At the HSE06 hybrid DFT level, Li2SiO3 (space group Cmc2_1, #36) shows a theoretical bandgap energy of 7.17 eV.
According to r2SCAN meta-GGA, ZnPdO2 (space group P4_2/mmc, #131) has a mass density of 6.90 g cm⁻³, a formation energy ΔEcp relative to the most competing phases of 61 meV/atom and an atomisation energy per atom of 3.84 eV atom⁻¹.
At the r2SCAN meta-GGA level, Y3S4 (space group I4/mmm, #139) (spin-orbit: if heavy) shows a ρ(300 K) for 8 nm × 8 nm wire (r2SCAN, SOC-corrected where applicable) of 45.8 uOhm cm.
At the r2SCAN+rVV10 level, NaIn2S3 (space group Immm, #71) shows a compression modulus of 64 GPa.